Simulation summary

- Ga (010)/ζ-Fe2N-structured W₂C (101) interface: r2SCAN+rVV10 work of separation 3.07 J/m², contact angle 0 degrees, spacing 1.63 Å
- PtCoO₂ (011̄2) on a MnAs (101̄0) substrate: r2SCAN+rVV10 work of separation 1.51 J/m², shortest distance across 2.13 Å, contact potential 0.10 eV
- BeTe (100) on a CuInTe₂ (001) substrate: r2SCAN+rVV10 work of separation 1.09 J/m², shortest distance across 2.38 Å, interface dipole 0.47 eV
- WSe₂ (0001) on a ZrSe₂ (0001) substrate: r2SCAN+rVV10 work of separation 0.29 J/m², shortest distance across 3.54 Å, interface dipole -0.27 eV
- AlGaAs₂ (112) [zincblende (110)] on a KO (110) substrate: r2SCAN+rVV10 work of separation 0.60 J/m², shortest distance across 1.79 Å, interface dipole 1.92 eV
- As (0001) on a Ti₆O (0001) substrate: r2SCAN+rVV10 work of separation 2.89 J/m², shortest distance across 2.56 Å, contact potential -0.01 eV
- Si (100) on a CaWO₄ (001) substrate: r2SCAN+rVV10 work of separation 0.87 J/m², shortest distance across 1.78 Å, interface dipole 1.63 eV
- Bi₂O₂Se (101) on a ZnCl₂ (010) substrate: r2SCAN+rVV10 work of separation 0.59 J/m², shortest distance across 1.92 Å, interface dipole -2.48 eV
- Au (001)/tugarinovite-structured WO₂ (111) interface: r2SCAN+rVV10 work of separation 1.45 J/m², work of adhesion (at most twice the metal's surface energy) 1.45 J/m², contact angle 88 degrees, spacing 2.10 Å
- cubic CuI (110) on a CuAlTe₂ (110) substrate, fit 2: r2SCAN+rVV10 work of separation 0.15 J/m², shortest distance across 2.58 Å, interface dipole 0.04 eV
- Cr₂AlC (101̄0) on a NiGe (101) substrate: r2SCAN+rVV10 work of separation 2.18 J/m², shortest distance across 2.16 Å, contact potential -0.53 eV
- InP (110) on a HfS₃ (001) substrate: r2SCAN+rVV10 work of separation 0.24 J/m², shortest distance across 3.26 Å, interface dipole 0.18 eV
- Nb (100) on a WN (101̄0) substrate: r2SCAN+rVV10 work of separation 3.99 J/m², shortest distance across 2.06 Å, contact potential -1.18 eV
- AgMg (110)/B-ended aluminium diboride-structured MgB₂ (0001) interface: r2SCAN+rVV10 work of separation 3.17 J/m², work of adhesion (at most twice the metal's surface energy) 2.18 J/m², contact angle 0 degrees, spacing 1.88 Å
- Ag₂F (011̄1) on an As (0001) substrate: r2SCAN+rVV10 work of separation 0.94 J/m², shortest distance across 2.60 Å, contact potential 0.28 eV
- PtSi (101) on a SrAl₄O₇ (110) substrate: r2SCAN+rVV10 (remark: this method failed a lab check: work of separation) work of separation 1.54 J/m²
- LaZn₅ (0001) on a cubic ZrO₂ (111) substrate: r2SCAN+rVV10 (remark: this method failed a lab check: work of separation) work of separation 0.86 J/m²
- RuAs₂ (010) on a BaCl₂ (001) substrate: r2SCAN+rVV10 work of separation 0.37 J/m², shortest distance across 2.63 Å, interface dipole 0.73 eV
- LaCd (111) on a TiSi₂ (001) [Fddd] substrate: r2SCAN+rVV10 work of separation 2.23 J/m², shortest distance across 2.69 Å, contact potential -1.12 eV
- F-43m BeS(110) on I4/mmm Bi2O2Se(103): r2SCAN+rVV10 work of separation 0.63 J/m², shortest distance across 1.55 Å, interface dipole 1.24 eV
- Pd (001)/Si₃N₄ (0001) (α-silicon nitride type) interface: r2SCAN+rVV10 (remark: this method failed its lab check) work of separation 2.28 J/m², work of adhesion (at most twice the metal's surface energy) 2.28 J/m², contact angle 85 degrees
- WN (101̄0) on a SrF₂ (111) substrate: r2SCAN+rVV10 (remark: this method failed a lab check: work of separation) work of separation 0.62 J/m²
- tetragonal MoO₂ (100) on a Bi (011̄2) substrate: r2SCAN+rVV10 work of separation 0.49 J/m², shortest distance across 2.76 Å, contact potential 2.02 eV
- C2/m Gd3BiO3(001) on P-3m1 SrMg2As2(0001): r2SCAN+rVV10 work of separation 1.16 J/m², shortest distance across 2.00 Å, interface dipole -0.94 eV
- Ta₂Te₃ (201̄) on a PbTe (100) substrate: r2SCAN+rVV10 (remark: this method failed a lab check: work of separation) work of separation 0.35 J/m²
- Ba(110) on Ti-ended Ti2AlC(0001) (211 MAX structure): r2SCAN+rVV10 work of separation 1.85 J/m², work of adhesion (at most twice the metal's surface energy) 0.80 J/m², contact angle 0 degrees, spacing 3.06 Å
- P4/mmm FePt(001) on P-43m Cu3TaSe4(110): r2SCAN+rVV10 (remark: this method failed a lab check: work of separation) work of separation 1.95 J/m²
- R-3 CrGeTe3(0001) on R-3m KDyS2(0001): r2SCAN+rVV10 work of separation 0.29 J/m², shortest distance across 3.64 Å, interface dipole 2.62 eV
- C2/m As2Te3(001) on Pbca PdS2(001): r2SCAN+rVV10 work of separation 0.35 J/m², shortest distance across 3.07 Å, interface dipole -0.08 eV
- RuAl (110) on a BaAgSb (112̄0) substrate: r2SCAN+rVV10 (remark: this method failed a lab check: work of separation) work of separation 2.00 J/m²
- TiSi (210) on a B (011̄2) substrate: r2SCAN+rVV10 (remark: this method failed a lab check: work of separation) work of separation 3.27 J/m²
- Fe (110)/bixbyite-structured Sc₂O₃ (110) interface: r2SCAN+rVV10 (remark: this method failed a lab check: a work of adhesion's change between two substrates) work of separation 1.49 J/m², work of adhesion (at most twice the metal's surface energy) 1.49 J/m², contact angle 118 degrees